DFT results

| compound | space group | theory | mean atomic volume [Å³ per atom] |
|---|---|---|---|
| ordered HfSi0.75Ge0.25 | Pm-3m, No. 221 | PET-OMAD-S (machine-learned potential) | 18.7 |
| MgNi5 | Cmmm, No. 65 | r²SCAN | 11.3 |
| Ni3AuSn2Bi | P1, No. 1 | PET-OMat-S (machine-learned potential) | 18.4 |
| ordered Ta0.75Nb0.25P2 | P1, No. 1 | r²SCAN | 16.0 |
| Ba2SrTi2O7 | Cmmm, No. 65 | rigid-ion Morse (force field) | 13.9 |
| Ni2Pt2AlSi7 | Fmm2, No. 42 | r²SCAN | 14.5 |
| CsRbS2 | Imm2 | r²SCAN | 40.5 |
| WPd2 | Immm, No. 71 | PET-OMat-S (machine-learned potential) | 15.2 |
| Y2Ag2ZrTiS8 | C2/m | GGA-PBEsol | 21.9 |
| MgHf2Ni2 | P4/mbm, No. 127 | r²SCAN | 16.7 |
| BaSrUCoO6 | F-43m, No. 216 | HSE06 | 14.1 |
| ordered CdS0.5Se0.5 | I-42d, No. 122 | Stillinger-Weber (force field) | 26.2 |
| Nb2MoWS6Se2 | P1, No. 1 | GFN1-xTB (tight binding) | 16.8 |
| MgCo5Ga4 | P4/mmm, No. 123 | MACE-MPA-0 (machine-learned potential) | 12.3 |
| GdCu2 | Fd-3m | GGA-PBEsol | 16.5 |
| CoPTe | P2_1/c, No. 14 | MACE-MPA-0 (machine-learned potential) | 16.9 |